Relaxed structures from a DFT study of these cases:
- tetrakis(dimethylamido)hafnium adsorbed on a full inhibitor layer of (dimethylamino)dimethyl(3,3,3-trifluoropropyl)silane (bound by SiMe2(C2H4CF3)(NMe2) + H* → SiC5H10F3* + C2H7N; 1.7 per nm²) on amorphous HfO2 with 6.7 OH per nm²
- the reaction Hf(NMe2)4 → HfC8H24N4(H)* (in which the surface's O-H bond parts, with what it took from the surface in brackets; Hf(NMe2)4 = tetrakis(dimethylamido)hafnium) at a full inhibitor layer of (dimethylamino)dimethyl(3,3,3-trifluoropropyl)silane (bound by SiMe2(C2H4CF3)(NMe2) + H* → SiC5H10F3* + C2H7N; 1.7 per nm²) on amorphous HfO2 with 6.7 OH per nm²
- the reaction O-H* + Hf(NMe2)4 → O-Hf(NMe2)3* + HNMe2 (Hf(NMe2)4 = tetrakis(dimethylamido)hafnium) at a full inhibitor layer of (dimethylamino)dimethyl(3,3,3-trifluoropropyl)silane (bound by SiMe2(C2H4CF3)(NMe2) + H* → SiC5H10F3* + C2H7N; 1.7 per nm²) on amorphous HfO2 with 6.7 OH per nm²
- the reaction O-[C5H10F3Si]* + Hf(NMe2)4 → O-Hf(NMe2)3* + [C5H10F3Si]NMe2 (Hf(NMe2)4 = tetrakis(dimethylamido)hafnium) at a full inhibitor layer of (dimethylamino)dimethyl(3,3,3-trifluoropropyl)silane (bound by SiMe2(C2H4CF3)(NMe2) + H* → SiC5H10F3* + C2H7N; 1.7 per nm²) on amorphous HfO2 with 6.7 OH per nm²
- tetrakis(dimethylamido)hafnium adsorbed on a full inhibitor layer of (dimethylamino)dimethyl(3,3,3-trifluoropropyl)silane (bound by SiMe2(C2H4CF3)(NMe2) + H* → SiC5H10F3* + C2H7N; 1.7 per nm²), less one molecule per cell, on amorphous HfO2 with 6.7 OH per nm²
- the reaction O-H* + Hf(NMe2)4 → O-Hf(NMe2)3* + HNMe2 (Hf(NMe2)4 = tetrakis(dimethylamido)hafnium) at a full inhibitor layer of (dimethylamino)dimethyl(3,3,3-trifluoropropyl)silane (bound by SiMe2(C2H4CF3)(NMe2) + H* → SiC5H10F3* + C2H7N; 1.7 per nm²), less one molecule per cell, on amorphous HfO2 with 6.7 OH per nm²
- the reaction Hf(NMe2)4 → HfC8H24N4(H)* (in which the surface's O-H bond parts, with what it took from the surface in brackets; Hf(NMe2)4 = tetrakis(dimethylamido)hafnium) at a full inhibitor layer of (dimethylamino)dimethyl(3,3,3-trifluoropropyl)silane (bound by SiMe2(C2H4CF3)(NMe2) + H* → SiC5H10F3* + C2H7N; 1.7 per nm²), less one molecule per cell, on amorphous HfO2 with 6.7 OH per nm²
- the reaction O-[C5H10F3Si]* + Hf(NMe2)4 → O-Hf(NMe2)3* + [C5H10F3Si]NMe2 (Hf(NMe2)4 = tetrakis(dimethylamido)hafnium) at a full inhibitor layer of (dimethylamino)dimethyl(3,3,3-trifluoropropyl)silane (bound by SiMe2(C2H4CF3)(NMe2) + H* → SiC5H10F3* + C2H7N; 1.7 per nm²), less one molecule per cell, on amorphous HfO2 with 6.7 OH per nm²

They can include metastable forms and reference structures, such as a clean host or a free molecule. Learned potentials proposed many of the starting structures, and made any amorphous part.

A slab (C11F3H40Hf29N3O63Si), relaxed in r2SCAN+rVV10 with the first 49 atoms held:
150
Lattice="11.0452 0 0 -0.3012 10.8186 0 0 0 32.5" pbc="T T F"
H 3.936 6.808 6
O 4.147 7.473 6.655
H 0.503 1.544 7.021
H 2.618 3.776 7.005
O 1.034 0.885 7.479
O 1.971 3.436 7.627
H 6.892 8.544 7.691
O 1.544 9.102 7.869
O 9.528 8.735 8.066
Hf 3.057 7.979 8.209
H 4.377 10.627 8.22
O 2.018 6.307 8.3
O 4.565 9.685 8.312
O 6.901 8.257 8.61
Hf -0.088 9.996 8.559
O 10.165 4.413 8.75
Hf 2.333 1.742 8.914
O 4.261 1.958 8.916
Hf 1.026 4.792 8.981
H 6.879 6.044 8.958
O 9.872 0.572 9.287
O 6.962 5.309 9.578
O 7.571 2.533 9.751
Hf 8.725 8.243 9.782
O 1.72 0.124 9.932
Hf 5.617 9.168 10.042
O 1.548 3.061 10.13
Hf 8.717 4.309 10.109
O 3.958 7.954 10.117
Hf 5.618 2.347 10.356
O 9.403 6.454 10.389
O 10.53 9.066 10.431
O 5.564 0.263 10.567
Hf 8.797 1.012 10.78
O 7.66 9.826 10.836
O 0.983 5.385 10.872
O 5.046 4.194 10.951
O 6.887 7.56 10.973
O 9.74 2.813 11.216
Hf 6.206 5.764 11.69
O 1.466 8.172 11.661
Hf 0.733 10.249 11.7
Hf -0.152 6.857 11.828
Hf 0.517 3.438 11.92
O 7.726 4.499 11.956
O 4.279 2.079 12.061
O 6.846 1.814 12.203
Hf 3.387 7.977 12.179
O 5.192 9.052 12.168
O 9.979 0.176 12.249
O 1.008 1.494 12.35
O 4.181 6.125 12.351
Hf 5.155 0.298 12.634
O 10.289 5.046 12.598
O 2.785 10.188 12.556
Hf 7.379 8.704 12.747
Hf 4.04 3.953 12.824
O 9.404 8.106 12.792
O 2.07 4.008 13.15
O 6.748 6.899 13.472
O 6.696 10.47 13.497
Hf 7.493 3.153 13.588
O 5.811 4.31 13.606
O 0.457 9.909 13.726
O 0.379 6.891 13.924
Hf 10.787 1.075 13.98
O -0.058 3.16 14.207
O 3.003 8.117 14.247
O 8.863 1.742 14.267
O 4.441 0.065 14.539
Hf 10.232 5.16 14.583
Hf 10.141 8.603 14.743
O 3.869 2.79 14.847
O 8.29 4.707 14.825
O 7.942 8.774 14.845
Hf 2.239 10.09 14.757
O 6.562 1.905 15.046
H 5.785 4.889 14.959
O 1.551 1.228 15.102
Hf 1.871 3.344 15.116
O 3.224 5.238 15.131
Hf 7.905 0.154 15.154
O 9.63 10.532 15.347
Hf 7.431 6.704 15.377
Hf 1.908 6.812 15.376
O 9.469 6.846 15.628
O 0.766 5.047 15.796
Hf 4.871 1.441 15.948
O 5.876 5.341 15.876
O 1.004 8.652 15.863
O 6.165 10.793 16.667
O 3.393 0.085 16.841
Hf 4.185 4.856 16.914
O 6.682 7.661 16.97
H 6.047 9.882 16.987
H 0.482 0.196 17.144
O 2.478 3.523 17.176
O 2.888 6.575 17.228
H 7.858 2.732 17.283
O 5.017 2.927 17.451
H 6.134 7.156 17.588
H 2.718 2.734 17.672
H 8.053 4.421 17.715
F 9.461 9.168 17.839
F 9.102 0.415 17.955
H 5.759 3.013 18.121
C 8.078 3.403 18.125
H 2.929 7.054 18.059
H 4.386 8.516 18.082
C 0.378 0.008 18.214
H 0.977 8.879 18.194
C 9.721 10.349 18.435
Si 2.864 10.466 18.415
H 9.104 3.205 18.463
O 5.017 5.592 18.569
H 0.454 0.973 18.728
C 1.125 9.832 18.708
H 9.469 6.905 18.779
C 4.136 9.188 18.906
H 6.944 1.148 19.187
N 7.111 3.264 19.213
H 5.068 9.678 19.206
H 7.428 8.396 19.377
H 4.346 1.584 19.481
H 2.603 1.866 19.498
C 3.377 1.098 19.585
H 9.617 5.379 19.669
C 9.251 6.407 19.732
F 9.43 10.191 19.746
H 3.807 8.583 19.756
H 1.008 9.66 19.784
C 7.188 1.97 19.874
Hf 6.36 5.064 19.889
N 7.838 6.421 20.042
H 8.196 1.776 20.261
C 7.312 7.758 20.261
H 9.83 6.92 20.514
H 6.236 7.714 20.491
H 3.311 0.711 20.608
H 6.491 1.941 20.714
H 3.941 3.767 20.705
H 7.801 8.249 21.115
C 4.215 4.1 21.712
N 5.487 4.796 21.697
H 3.4 4.742 22.077
H 4.245 3.205 22.352
H 6.796 5.845 22.95
C 5.847 5.308 23.001
H 5.084 5.999 23.391
H 5.955 4.498 23.736

A molecule (C7F3H16NSi), relaxed in r2SCAN+rVV10:
28
C7F3H16NSi
Si -0.78 -0.368 -0.55
C -2.34 -1.37 -0.331
H -3.163 -0.942 -0.907
H -2.657 -1.415 0.713
H -2.192 -2.398 -0.669
C -0.32 -0.271 -2.356
H 0.631 0.236 -2.53
H -0.23 -1.282 -2.763
H -1.086 0.248 -2.937
F 2.617 -1.174 2.534
C 2.976 -1.116 1.234
F 4.132 -0.42 1.18
F 3.263 -2.378 0.852
C 1.91 -0.49 0.378
C 0.588 -1.251 0.405
H 1.783 0.535 0.737
H 2.32 -0.431 -0.633
H 0.728 -2.263 0.01
H 0.26 -1.372 1.443
C -0.539 2.445 -0.578
N -0.995 1.231 0.061
C -1.338 1.433 1.454
H -1.312 3.223 -0.529
H 0.363 2.855 -0.099
H -0.312 2.27 -1.628
H -0.481 1.787 2.046
H -1.692 0.504 1.906
H -2.138 2.176 1.559

A slab (C13F3H47Hf29N4O63Si), relaxed in r2SCAN+rVV10 with the first 49 atoms held:
160
Lattice="11.0452 0 0 -0.3012 10.8186 0 0 0 30" pbc="T T F"
H 3.936 6.808 6
O 4.147 7.473 6.655
H 0.503 1.544 7.021
H 2.618 3.776 7.005
O 1.034 0.885 7.479
O 1.971 3.436 7.627
H 6.892 8.544 7.691
O 1.544 9.102 7.87
O 9.528 8.735 8.066
Hf 3.057 7.979 8.209
H 4.377 10.627 8.22
O 2.018 6.307 8.3
O 4.565 9.685 8.312
O 6.901 8.257 8.61
Hf -0.088 9.996 8.559
O 10.165 4.413 8.75
Hf 2.333 1.742 8.914
O 4.261 1.958 8.916
Hf 1.026 4.792 8.981
H 6.879 6.044 8.958
O 9.872 0.572 9.287
O 6.962 5.309 9.578
O 7.571 2.533 9.751
Hf 8.725 8.243 9.782
O 1.72 0.124 9.932
Hf 5.617 9.168 10.042
O 1.548 3.061 10.13
Hf 8.717 4.309 10.109
O 3.958 7.954 10.117
Hf 5.618 2.347 10.356
O 9.403 6.454 10.389
O 10.53 9.066 10.431
O 5.564 0.263 10.567
Hf 8.797 1.012 10.78
O 7.66 9.826 10.836
O 0.983 5.385 10.872
O 5.046 4.194 10.951
O 6.887 7.56 10.973
O 9.74 2.813 11.216
Hf 6.206 5.764 11.69
O 1.466 8.172 11.661
Hf 0.733 10.249 11.7
Hf -0.152 6.857 11.828
Hf 0.517 3.438 11.92
O 7.726 4.499 11.956
O 4.279 2.079 12.061
O 6.846 1.814 12.203
Hf 3.387 7.977 12.179
O 5.192 9.052 12.168
O 9.956 0.161 12.26
O 0.984 1.474 12.336
O 4.175 6.112 12.33
O 2.798 10.169 12.535
Hf 5.148 0.298 12.628
O 10.293 5.04 12.592
Hf 7.38 8.705 12.745
Hf 4.029 4.004 12.769
O 9.401 8.089 12.789
O 2.095 3.881 13.169
O 6.728 6.889 13.465
O 6.679 10.459 13.509
Hf 7.471 3.122 13.612
O 5.769 4.245 13.625
O 0.45 9.895 13.731
O 0.378 6.869 13.92
Hf 10.783 1.062 13.984
O -0.07 3.151 14.192
O 3.021 8.115 14.24
O 8.854 1.728 14.257
O 4.393 0.2 14.504
Hf 10.222 5.137 14.576
Hf 10.154 8.584 14.743
O 8.266 4.709 14.793
O 7.946 8.756 14.835
Hf 2.245 10.077 14.768
H 5.779 4.874 14.953
O 3.243 5.216 15.031
O 1.559 1.222 15.073
O 6.564 1.868 15.121
Hf 7.913 0.141 15.157
Hf 1.864 3.306 15.161
O 3.89 2.858 15.317
Hf 7.417 6.696 15.361
Hf 1.942 6.784 15.361
O 9.628 10.515 15.378
O 9.455 6.827 15.639
O 0.767 5.038 15.784
O 5.873 5.314 15.872
O 0.989 8.599 15.87
Hf 4.916 1.3 16.092
O 3.133 10.624 16.686
O 6.209 10.651 16.684
F 9.908 3.157 16.846
Hf 4.166 4.678 16.836
O 6.624 7.679 16.935
H 6.117 9.707 16.926
O 2.909 6.449 17.194
O 2.345 3.572 17.26
H 7.467 4.071 17.287
H 5.993 7.197 17.484
H 2.729 10.41 17.549
O 5.019 2.788 17.599
F 8.485 1.778 17.728
H 1.645 4.103 17.657
H -0.003 9.507 17.777
C 9.119 2.965 17.931
H 9.29 9.353 17.947
H 10.368 0.132 18.008
H 2.58 6.801 18.046
C 8.143 4.084 18.147
H 8.713 5.019 18.104
H 0.395 5.578 18.143
H 10.531 7.071 18.283
C 10.169 9.906 18.32
H 5.516 2.835 18.418
O 5.022 5.384 18.542
H 4.625 10.185 18.831
H 3.319 1.375 18.896
C 0.073 6.349 18.858
F 9.957 2.778 18.971
H 7.51 7.205 19.317
C 7.396 3.953 19.474
N 1.197 6.992 19.521
H 4.048 8.653 19.479
H 6.995 2.935 19.575
H 10.448 5.863 19.586
C 4.001 9.739 19.619
N 2.624 10.203 19.559
C 2.822 0.83 19.71
H 1.774 1.14 19.707
H 2.444 5.272 19.692
Si 6.04 5.247 19.797
N 10.322 9.763 19.756
Hf 1.079 8.971 20.142
C 6.902 6.865 20.16
H 8.264 9.734 20.208
H 9.327 0.509 20.33
H 8.108 4.044 20.303
C 1.952 6.034 20.315
H 6.179 7.657 20.374
C 9.188 10.254 20.501
H 4.474 9.981 20.584
H 3.276 1.172 20.654
H 2.74 6.542 20.877
H 1.312 5.503 21.036
H 7.554 6.769 21.034
H 4.538 3.757 21.095
C 5.15 4.634 21.325
H 9.343 10.099 21.571
H 4.489 5.393 21.749
H 5.862 4.348 22.104
H 10.825 7.402 22.129
N 1.244 8.915 22.15
H 2.697 10.381 22.498
C 0.39 7.97 22.842
C 2.068 9.682 23.054
H 0.973 7.243 23.426
H 10.746 8.475 23.534
H 2.727 9.035 23.651
H 1.459 10.265 23.76

A slab (C13F3H47Hf29N4O63Si), relaxed in r2SCAN+rVV10 with the first 49 atoms held:
160
Lattice="11.0452 0 0 -0.3012 10.8186 0 0 0 30" pbc="T T F"
H 3.936 6.808 6
O 4.147 7.473 6.655
H 0.503 1.544 7.021
H 2.618 3.776 7.005
O 1.034 0.885 7.479
O 1.971 3.436 7.627
H 6.892 8.544 7.691
O 1.544 9.102 7.87
O 9.528 8.735 8.066
Hf 3.057 7.979 8.209
H 4.377 10.627 8.22
O 2.018 6.307 8.3
O 4.565 9.685 8.312
O 6.901 8.257 8.61
Hf -0.088 9.996 8.559
O 10.165 4.413 8.75
Hf 2.333 1.742 8.914
O 4.261 1.958 8.916
Hf 1.026 4.792 8.981
H 6.879 6.044 8.958
O 9.872 0.572 9.287
O 6.962 5.309 9.578
O 7.571 2.533 9.751
Hf 8.725 8.243 9.782
O 1.72 0.124 9.932
Hf 5.617 9.168 10.042
O 1.548 3.061 10.13
Hf 8.717 4.309 10.109
O 3.958 7.954 10.117
Hf 5.618 2.347 10.356
O 9.403 6.454 10.389
O 10.53 9.066 10.431
O 5.564 0.263 10.567
Hf 8.797 1.012 10.78
O 7.66 9.826 10.836
O 0.983 5.385 10.872
O 5.046 4.194 10.951
O 6.887 7.56 10.973
O 9.74 2.813 11.216
Hf 6.206 5.764 11.69
O 1.466 8.172 11.661
Hf 0.733 10.249 11.7
Hf -0.152 6.857 11.828
Hf 0.517 3.438 11.92
O 7.726 4.499 11.956
O 4.279 2.079 12.061
O 6.846 1.814 12.203
Hf 3.387 7.977 12.179
O 5.192 9.052 12.168
O 9.954 0.163 12.263
O 0.979 1.475 12.333
O 4.174 6.111 12.328
O 2.796 10.171 12.533
Hf 5.154 0.297 12.625
O 10.294 5.042 12.593
Hf 4.028 4.006 12.762
O 9.399 8.089 12.794
Hf 7.38 8.7 12.751
O 2.094 3.882 13.157
O 6.717 6.888 13.464
O 6.69 10.46 13.506
Hf 7.47 3.118 13.616
O 5.766 4.239 13.621
O 0.449 9.898 13.733
O 0.385 6.874 13.921
Hf 10.786 1.061 13.985
O -0.067 3.156 14.196
O 3.019 8.112 14.244
O 8.858 1.728 14.265
O 4.42 0.158 14.502
Hf 10.226 5.141 14.576
O 8.263 4.713 14.783
Hf 10.159 8.583 14.751
Hf 2.25 10.08 14.77
H 5.764 4.862 14.944
O 7.936 8.747 14.85
O 3.222 5.198 15.026
O 1.569 1.23 15.055
O 6.568 1.868 15.131
Hf 1.865 3.325 15.149
Hf 7.912 0.138 15.161
O 3.888 2.853 15.32
Hf 7.421 6.671 15.36
Hf 1.95 6.792 15.386
O 9.626 10.512 15.39
O 9.457 6.821 15.623
O 0.766 5.061 15.792
O 5.864 5.294 15.868
O 0.988 8.609 15.883
Hf 4.899 1.281 16.086
O 3.109 10.658 16.686
O 6.22 10.671 16.712
F 9.873 3.34 16.805
Hf 4.166 4.651 16.833
O 6.708 7.571 17.011
H 6.122 9.743 16.993
O 2.977 6.45 17.193
O 2.311 3.611 17.256
H 7.311 3.791 17.251
H 2.513 10.66 17.496
H -0.141 10.765 17.474
H 0.921 1.527 17.613
O 4.936 2.722 17.622
H 1.619 4.198 17.584
H 6.112 7.043 17.558
H 9.068 8.5 17.727
F 8.807 1.755 17.82
H 10.247 6.23 17.834
C 9.16 3.064 17.924
H 2.952 6.973 18.032
C 7.967 3.946 18.109
H 8.32 4.981 18.069
C 0.612 0.644 18.182
H 5.408 2.711 18.456
O 5.024 5.283 18.576
H 4.204 9.355 18.728
C 9.388 8.609 18.772
N 1.757 0.036 18.851
H 10.9 0.962 18.907
F 10.031 3.164 18.949
C 10.527 6.482 18.865
H 2.855 1.832 18.995
H 9.486 9.681 18.981
H 0.443 5.998 19.07
H 4.971 7.803 19.081
N 10.625 7.911 19.052
C 7.274 3.646 19.436
H 8.56 8.236 19.391
H 6.968 2.591 19.458
H 9.783 6.039 19.545
C 4.254 8.54 19.455
C 2.487 1.024 19.639
N 2.934 7.956 19.632
Hf 1.164 8.983 19.663
Si 5.853 4.819 19.895
H 3.352 0.563 20.129
H 3.337 5.938 20.145
H 7.219 6.872 20.051
H 7.998 3.732 20.255
H 1.857 1.477 20.419
H 4.658 8.934 20.402
H 4.181 3.106 20.581
C 2.909 6.847 20.578
C 6.64 6.274 20.758
H 1.876 6.615 20.869
C 4.8 3.843 21.102
H 5.901 6.932 21.218
H 7.32 5.933 21.543
H 3.455 7.085 21.502
N 0.791 9.317 21.633
H 4.133 4.475 21.69
H 9.818 8.754 21.693
H 5.44 3.3 21.804
H 2.799 9.866 21.961
C 10.604 9.108 22.362
C 1.854 9.769 22.506
H 10.253 10.035 22.84
H 1.633 10.749 22.956
H 10.73 8.361 23.161
H 2.027 9.063 23.332

A slab (C13F3H47Hf29N4O63Si), relaxed in r2SCAN+rVV10 with the first 49 atoms held:
160
Lattice="11.0452 0 0 -0.3012 10.8186 0 0 0 30" pbc="T T F"
H 3.936 6.808 6
O 4.147 7.473 6.655
H 0.503 1.544 7.021
H 2.618 3.776 7.005
O 1.034 0.885 7.479
O 1.971 3.436 7.627
H 6.892 8.544 7.691
O 1.544 9.102 7.87
O 9.528 8.735 8.066
Hf 3.057 7.979 8.209
H 4.377 10.627 8.22
O 2.018 6.307 8.3
O 4.565 9.685 8.312
O 6.901 8.257 8.61
Hf -0.088 9.996 8.559
O 10.165 4.413 8.75
Hf 2.333 1.742 8.914
O 4.261 1.958 8.916
Hf 1.026 4.792 8.981
H 6.879 6.044 8.958
O 9.872 0.572 9.287
O 6.962 5.309 9.578
O 7.571 2.533 9.751
Hf 8.725 8.243 9.782
O 1.72 0.124 9.932
Hf 5.617 9.168 10.042
O 1.548 3.061 10.13
Hf 8.717 4.309 10.109
O 3.958 7.954 10.117
Hf 5.618 2.347 10.356
O 9.403 6.454 10.389
O 10.53 9.066 10.431
O 5.564 0.263 10.567
Hf 8.797 1.012 10.78
O 7.66 9.826 10.836
O 0.983 5.385 10.872
O 5.046 4.194 10.951
O 6.887 7.56 10.973
O 9.74 2.813 11.216
Hf 6.206 5.764 11.69
O 1.466 8.172 11.661
Hf 0.733 10.249 11.7
Hf -0.152 6.857 11.828
Hf 0.517 3.438 11.92
O 7.726 4.499 11.956
O 4.279 2.079 12.061
O 6.846 1.814 12.203
Hf 3.387 7.977 12.179
O 5.192 9.052 12.168
O 9.955 0.161 12.26
O 0.982 1.475 12.335
O 4.176 6.112 12.332
O 2.797 10.169 12.535
Hf 5.149 0.299 12.63
O 10.293 5.039 12.593
Hf 7.379 8.704 12.746
Hf 4.027 4.006 12.765
O 9.4 8.089 12.788
O 2.094 3.876 13.169
O 6.726 6.888 13.464
O 6.682 10.459 13.508
Hf 7.468 3.121 13.615
O 5.764 4.239 13.626
O 0.449 9.895 13.729
O 0.378 6.868 13.918
Hf 10.784 1.063 13.986
O -0.068 3.151 14.196
O 3.023 8.113 14.238
O 8.854 1.729 14.259
O 4.394 0.198 14.505
Hf 10.222 5.136 14.578
Hf 10.154 8.583 14.744
O 8.263 4.713 14.788
O 7.944 8.754 14.837
Hf 2.244 10.079 14.767
H 5.774 4.876 14.95
O 3.239 5.207 15.029
O 1.56 1.22 15.071
O 6.56 1.863 15.117
Hf 7.913 0.141 15.159
Hf 1.864 3.311 15.165
O 3.888 2.855 15.336
Hf 7.418 6.695 15.362
Hf 1.944 6.783 15.362
O 9.628 10.513 15.376
O 9.456 6.826 15.637
O 0.768 5.042 15.784
O 5.871 5.315 15.87
O 0.988 8.598 15.868
Hf 4.917 1.294 16.097
O 3.131 10.618 16.685
O 6.213 10.65 16.688
F 9.9 3.201 16.81
Hf 4.17 4.669 16.836
O 6.635 7.669 16.945
H 6.124 9.708 16.938
O 2.923 6.452 17.188
O 2.342 3.576 17.265
H 7.466 4.108 17.287
H 6.001 7.184 17.49
H 2.725 10.413 17.549
O 5.026 2.781 17.605
F 8.489 1.81 17.689
H 1.645 4.105 17.67
H -0.015 9.539 17.775
C 9.124 2.994 17.901
H 10.327 0.146 18.014
H 2.623 6.821 18.04
H 9.28 9.35 17.951
C 8.151 4.111 18.14
H 8.72 5.047 18.104
H 0.437 5.626 18.144
H 10.549 7.103 18.306
C 10.151 9.92 18.322
H 5.518 2.827 18.426
O 5.023 5.373 18.541
H 4.614 10.282 18.833
H 3.245 1.424 18.859
F 9.972 2.795 18.928
C 0.101 6.381 18.871
H 7.421 7.245 19.376
C 7.413 3.963 19.471
N 1.214 7.031 19.543
H 4.079 8.743 19.503
H 7.028 2.938 19.567
H 10.483 5.874 19.591
C 4.003 9.829 19.629
N 2.615 10.254 19.565
C 2.772 0.881 19.688
H 1.713 1.159 19.689
H 2.489 5.33 19.708
Si 6.027 5.224 19.807
N 10.312 9.781 19.757
C 6.842 6.855 20.218
Hf 1.079 9.011 20.15
H 8.258 9.72 20.232
H 9.293 0.512 20.314
H 8.127 4.06 20.298
C 1.981 6.08 20.333
H 6.094 7.611 20.473
C 9.176 10.263 20.505
H 3.222 1.253 20.623
H 4.472 10.098 20.589
H 2.757 6.599 20.904
H 4.562 3.646 21.034
H 1.345 5.532 21.047
H 7.514 6.753 21.076
C 5.127 4.544 21.302
H 9.346 10.132 21.576
H 4.42 5.263 21.721
H 5.83 4.272 22.093
H 10.801 7.483 22.149
N 1.253 8.963 22.158
H 2.739 10.397 22.481
C 0.4 8.022 22.856
C 2.12 9.699 23.047
H 0.985 7.27 23.408
H 10.787 8.528 23.578
H 2.789 9.029 23.609
H 1.545 10.278 23.785

A slab (C5F3H23Hf28O63Si), relaxed in r2SCAN+rVV10 with the first 49 atoms held:
123
Lattice="11.0452 0 0 -0.3012 10.8186 0 0 0 30" pbc="T T F"
H 3.936 6.808 6
O 4.147 7.473 6.655
H 0.503 1.544 7.021
H 2.618 3.776 7.005
O 1.034 0.885 7.479
O 1.971 3.436 7.627
H 6.892 8.544 7.691
O 1.544 9.102 7.87
O 9.528 8.735 8.066
Hf 3.057 7.979 8.209
H 4.377 10.627 8.22
O 2.018 6.307 8.3
O 4.565 9.685 8.312
O 6.901 8.257 8.61
Hf -0.088 9.996 8.559
O 10.165 4.413 8.75
Hf 2.333 1.742 8.914
O 4.261 1.958 8.916
Hf 1.026 4.792 8.981
H 6.879 6.044 8.958
O 9.872 0.572 9.287
O 6.962 5.309 9.578
O 7.571 2.533 9.751
Hf 8.725 8.243 9.782
O 1.72 0.124 9.932
Hf 5.617 9.168 10.042
O 1.548 3.061 10.13
Hf 8.717 4.309 10.109
O 3.958 7.954 10.117
Hf 5.618 2.347 10.356
O 9.403 6.454 10.389
O 10.53 9.066 10.431
O 5.564 0.263 10.567
Hf 8.797 1.012 10.78
O 7.66 9.826 10.836
O 0.983 5.385 10.872
O 5.046 4.194 10.951
O 6.887 7.56 10.973
O 9.74 2.813 11.216
Hf 6.206 5.764 11.69
O 1.466 8.172 11.661
Hf 0.733 10.249 11.7
Hf -0.152 6.857 11.828
Hf 0.517 3.438 11.92
O 7.726 4.499 11.956
O 4.279 2.079 12.061
O 6.846 1.814 12.203
Hf 3.387 7.977 12.179
O 5.192 9.052 12.168
O 9.956 0.163 12.261
O 0.981 1.475 12.337
O 4.174 6.113 12.329
O 2.794 10.174 12.543
Hf 5.159 0.3 12.633
O 10.295 5.041 12.597
Hf 7.385 8.705 12.746
Hf 4.028 4.003 12.768
O 9.405 8.09 12.793
O 2.092 3.878 13.16
O 6.73 6.89 13.463
O 6.692 10.462 13.504
Hf 7.482 3.124 13.607
O 5.774 4.245 13.611
O 0.447 9.899 13.728
O 0.389 6.869 13.919
Hf 10.786 1.063 13.989
O -0.066 3.156 14.206
O 3.02 8.108 14.24
O 8.859 1.728 14.257
O 4.422 0.144 14.521
Hf 10.227 5.142 14.583
O 8.273 4.707 14.791
Hf 10.158 8.59 14.754
O 7.945 8.758 14.838
Hf 2.244 10.078 14.755
H 5.793 4.867 14.92
O 3.219 5.198 15.022
O 1.567 1.224 15.068
O 6.565 1.872 15.105
Hf 7.918 0.139 15.162
Hf 1.862 3.32 15.159
O 3.898 2.852 15.294
Hf 7.422 6.694 15.359
Hf 1.935 6.795 15.37
O 9.631 10.516 15.39
O 9.459 6.83 15.629
O 0.764 5.055 15.807
O 5.883 5.301 15.846
O 0.995 8.609 15.862
Hf 4.925 1.305 16.079
O 3.098 10.671 16.704
O 6.202 10.658 16.678
Hf 4.191 4.651 16.805
F 9.908 3.154 16.89
O 6.625 7.652 16.937
H 6.108 9.721 16.942
O 2.349 3.585 17.247
O 2.985 6.449 17.174
H 7.474 4.066 17.311
H 2.477 10.761 17.432
H 6.027 7.142 17.499
O 5.008 2.763 17.603
H 1.662 4.146 17.626
F 8.472 1.749 17.706
C 9.104 2.928 17.959
H 3.138 6.94 17.983
C 8.13 4.051 18.187
H 8.711 4.979 18.177
H 5.516 2.812 18.414
O 5.032 5.391 18.498
F 9.918 2.709 19.004
H 7.488 7.167 19.394
C 7.349 3.906 19.494
H 6.942 2.888 19.573
Si 5.996 5.212 19.795
C 6.847 6.819 20.208
H 8.04 3.979 20.341
H 6.113 7.607 20.396
H 4.472 3.682 21.013
H 7.46 6.718 21.107
C 4.996 4.61 21.253
H 4.24 5.348 21.535
H 5.621 4.425 22.13
